Calculated properties

- TiHf3C4 in R-3m: DFT-r2SCAN D_calc 10.99 g/cm^3, decomposition energy ΔEd (compound minus competing phases) 34 meV atom⁻¹, cohesive energy Ec 7.80 eV per atom, N(EF) 0.12 per eV per atom
- Be3CuS4 in I-42m: DFT-r2SCAN D_calc 2.99 g/cm^3, decomposition energy ΔEd (compound minus competing phases) 79 meV atom⁻¹, cohesive energy Ec 4.30 eV per atom, N(EF) 0.37 per eV per atom
- Sn2ZnCdAs4 in I-4: DFT-r2SCAN D_calc 5.54 g/cm^3, decomposition energy ΔEd (compound minus competing phases) 7 meV atom⁻¹, cohesive energy Ec 2.79 eV per atom
- Cu16Gd15LaO48 in R32: DFT-HSE06 D_calc 8.17 g/cm^3, decomposition energy ΔEd (compound minus competing phases) 120 meV atom⁻¹
- SrIrAl4Si2 in P4/mmm: DFT-r2SCAN D_calc 4.98 g/cm^3, decomposition energy ΔEd (compound minus competing phases) -47 meV atom⁻¹, cohesive energy Ec 4.69 eV per atom, N(EF) 0.22 per eV per atom
- ZrTe3 (zirconium tritelluride) in P21/m: optB86b-vdW D_calc 6.78 g/cm^3, decomposition energy ΔEd (compound minus competing phases) -28 meV atom⁻¹, N(EF) 0.32 per eV per atom; vs experiment: density = 6970 kg/m³
- CsAs3O8 in C2/c: r2SCAN+rVV10 D_calc 4.64 g/cm^3, decomposition energy ΔEd (compound minus competing phases) -56 meV atom⁻¹, cohesive energy Ec 4.24 eV per atom
- Sn4Ga2Mn6Tm in P6/mmm: DFT-r2SCAN D_calc 7.90 g/cm^3, decomposition energy ΔEd (compound minus competing phases) 7 meV atom⁻¹, N(EF) 0.60 per eV per atom
- Zr7GaN8 in Fm-3m: DFT-r2SCAN D_calc 7.21 g/cm^3, decomposition energy ΔEd (compound minus competing phases) 162 meV atom⁻¹, cohesive energy Ec 6.69 eV per atom, N(EF) 0.33 per eV per atom
- ScYO2 in R-3m: r2SCAN+rVV10 D_calc 4.15 g/cm^3, decomposition energy ΔEd (compound minus competing phases) 71 meV atom⁻¹, cohesive energy Ec 6.77 eV per atom, N(EF) 0.16 per eV per atom
- YNaI4 in P2/c: DFT-r2SCAN D_calc 4.08 g/cm^3, decomposition energy ΔEd (compound minus competing phases) 6 meV atom⁻¹, cohesive energy Ec 3.29 eV per atom
- In2Te5O13 in P-1: r2SCAN+rVV10 D_calc 6.22 g/cm^3, decomposition energy ΔEd (compound minus competing phases) 10 meV atom⁻¹, cohesive energy Ec 4.08 eV per atom